First-principles data

When an O atom (bonded to 2 In and 2 Zn at 1.99 to 2.16 Å) in low-density a-InGaZnO₄ model with ρ = 5.24 g·cm⁻³ (quenched structure 2, no defects) is calculated with HSE06 on r2SCAN geometries (remark: such values missed their lab check; a learned potential made the glass), the C_Q (e²qQ/h) of ¹⁷O is -2.75 MHz.